Sc2Se2Te, sheet; hybrid DFT (HSE06); calculated E_g: 1.7 eV
Sn₃Ge₃N₈ (R3̄m, rhombohedral); hybrid DFT (HSE06); calculated E_g: 2.1 eV
open-framework Si (Si24) (Cmcm), -1.5% biaxial strain in the (001) plane; SCC-DFTB (tight binding); min. optical phonon freq. at Γ (imag. as negative): 61.64 1/cm
NiFeMnO₄ (Imma, orthorhombic), -0.8% uniaxial strain parallel to [100]; MACE-MPA-0 (machine-learned potential); volume per atom: 11 Å³/atom
zinc-blende AlSb; r2SCAN+D4; m_h* (harmonic average over directions): 0.202 m_0 [experiment: hole mass 0.4 m_e]
GaAsP₂Se₆ (P2₁, monoclinic); DFT-PBEsol; heat of formation: -0.1 eV atom⁻¹
GeSb₂Te₄, freestanding sheet, uniaxial ΔL/L_0 = -1% along the in-plane direction orthogonal to a shortest lattice vector; HSE06@PBE; calculated E_g: 0.7 eV
CuTe (P6₃/mmc, hexagonal); WC; electronic density of states near the Fermi level (within about 0.4 eV): 0.355 states/eV per atom
CdSn5O6, sheet; HSE06@PBE; calculated E_g: 2.4 eV
Ge₃C₅ (Cm, monoclinic); DFT-PBEsol (remark: doubtful: it includes the strain energy of another functional's geometry); heat of formation: 1.0 eV atom⁻¹
Sn₃HfS₈, freestanding sheet, under an in-plane biaxial strain of +2%; DFT (LDA); ionization potential (IP): 6.8 eV
MnNbB₄ (Pmmm, orthorhombic), -1.5% uniaxial strain parallel to [010]; DFT-PBEsol; unit-cell parameter a: 3.055 Å; lattice parameter b: 3.117 Å; unit-cell parameter c: 5.223 Å; density: 6.378 g/cc; average distance from each atom to its closest neighbor: 1.919 Å; minimum first-shell distance around Mn: 2.302 Å